Calculated properties

Crystal  System  Theory  Remark  Result
MgCp2 adsorbed on hydroxylated wurtzite ZnO(10-10), with 3.0 terminal OH, 3.0 bridging OH and 3.0 H2O per nm²  coverage 0.75 per nm², intact  r2SCAN+rVV10  partly dissociated, with a bond stretched by over 18%; the gap nearly closes, so it's sensitive to the cell and method; a bond of the surface opens  net charge of the adsorbed species by Bader partitioning 0.15 e; adsorption-induced change in vacuum level, ΔE$_{vac}$ 1.03 eV
CH$_3$CHOH on Mo(110)  -  rev-vdW-DF2  -  net charge of the adsorbed species by Bader analysis -0.50 e; work function change upon adsorption at one adsorbate per 1.12 nm² -0.56 eV; largest harmonic frequency of the adsorbed species 3543 cm^-1
SiF2N(CH3)2 adsorbed on Si-terminated PtSi(011) (axes b < a < c)  -  rev-vdW-DF2  -  net charge of the adsorbed species by Bader analysis 0.01 e; work function change upon adsorption at one adsorbate per 1.58 nm² -0.49 eV; largest harmonic frequency of the adsorbed species 3048 cm^-1
RuCl₂ on Al-terminated RuAl(100)  -  rev-vdW-DF2  -  net charge of the adsorbed species by Bader analysis -2.39 e; work function change upon adsorption at one adsorbate per 1.07 nm² 0.85 eV; largest harmonic frequency of the adsorbed species 297 cm^-1
CH$_3$C(C)CCH$_2$ on Ru(0001)  -  rev-vdW-DF2  -  net charge of the adsorbed species by Bader analysis -0.85 e; work function change upon adsorption at one adsorbate per 1.02 nm² -0.52 eV; largest harmonic frequency of the adsorbed species 3023 cm^-1
BBr3 adsorbed on bare Cu(111)  coverage 1.14 per nm², intact  r2SCAN+rVV10  at best metastable, as a reacted form is lower in r2SCAN+rVV10  net charge of the adsorbed species by Bader partitioning -0.60 e; Φ(with adsorbate) − Φ(without adsorbate) -0.20 eV
atomic H adsorbed on Al-terminated θ-CuAl2(001) precovered with 10.9 F per nm²  1.46 nm² cell  rev-vdW-DF2  the surface itself rearranges; the layer has a lower arrangement that the search missed; the search may have missed a lower arrangement of the layer; may include a further rebuilding of the surface  net charge of the adsorbed species by Bader analysis -0.85 e; change in surface work function after adsorption -0.19 eV; largest harmonic frequency of the adsorbed species 1564 cm^-1
adsorbed SiF$_4$ on a hydroxylated rutile SnO$_2$(110) slab with 4.7 terminal OH and 4.7 bridging OH per square nanometre  coverage 0.78 per nm², intact  r2SCAN+rVV10  -  net charge of the adsorbed species by Bader partitioning -0.05 e; adsorption-induced change in vacuum level, ΔE$_{vac}$ 0.96 eV
H2S adsorbed on TiN(111), with a full layer of NH in the places of the next N  coverage 1.08 per nm², intact  r2SCAN+rVV10  an idealized termination  net charge of the adsorbed species by Bader partitioning -0.01 e; Φ(with adsorbate) − Φ(without adsorbate) 0.46 eV
Ta(CH$_2$)(CH$_3$) adspecies on the Al termination of Al$_3$Ta(110)  -  rev-vdW-DF2  -  net charge of the adsorbed species by Bader analysis -1.18 e; work function change upon adsorption at one adsorbate per 1.4 nm² -0.23 eV; largest harmonic frequency of the adsorbed species 3000 cm^-1
SiH$_2$Cl$_2$ adsorbed on a NiSi(111) surface terminated by nickel and silicon and already carrying 1.9 cyclopentadienyl ligands per square nanometer  1.54 nm² cell  rev-vdW-DF2  an adsorbed state may be short-lived  net charge of the adsorbed species by Bader analysis -0.05 e; change in surface work function after adsorption -0.04 eV; largest harmonic frequency of the adsorbed species 2207 cm^-1
cyclo[CH(SiH2)CHCHCHCH] adsorbed on Si/Ti-terminated C54-TiSi2(131) (axes a < b < c)  -  rev-vdW-DF2  an adsorbate has partly split; some starts fell apart, so it may be short-lived  net charge of the adsorbed species by Bader analysis -1.42 e; work function change upon adsorption at one adsorbate per 1.11 nm² -0.32 eV; largest harmonic frequency of the adsorbed species 3116 cm^-1
Al(N(CH$_3$)$_2$)Cl adsorbate on the Al$_3$Sc(111) slab with a terminating layer of Al and Sc  -  rev-vdW-DF2  -  net charge of the adsorbed species by Bader analysis -0.41 e; work function change upon adsorption at one adsorbate per 1.16 nm² 0.08 eV; largest harmonic frequency of the adsorbed species 2975 cm^-1
CO on the (0001) face of β-Si$_3$N$_4$ with surface densities of 6.0 nm⁻² F and 6.0 nm⁻² NH  coverage 0.67 per nm², intact  r2SCAN+rVV10  -  net charge of the adsorbed species by Bader partitioning 0.02 e; adsorption-induced change in vacuum level, ΔE$_{vac}$ -0.05 eV
CHCC(ads) on CoSi(100) with Co/Si termination  -  rev-vdW-DF2  -  net charge of the adsorbed species by Bader analysis -2.22 e; work function change upon adsorption at one adsorbate per 1.17 nm² -0.14 eV; largest harmonic frequency of the adsorbed species 3038 cm^-1
atomic H adsorbed on bare Rh(111)  coverage 1.01 per nm²  r2SCAN+rVV10  -  net charge of the adsorbed species by Bader partitioning -0.19 e; Φ(with adsorbate) − Φ(without adsorbate) 0.02 eV; adsorbate magnetic moment, Hirshfeld spin analysis, magnitude 0.00 Bohr magnetons